Within r2SCAN+rVV10, atomic Cl adsorbed on α-quartz SiO2(0001) with 9.7 F per nm² (surface concentration 0.70E14 cm-2) is found to have a shortest nonbonded Cl···F distance between adsorbate Cl and surface F of 2.85 Å.